formula, case, functional, remark, vacuum work function [eV]
CaBe2Ge2-type Co2ThP2(100) surface, 6.0 Å film, DFT-r2SCAN, doubtful, 3.80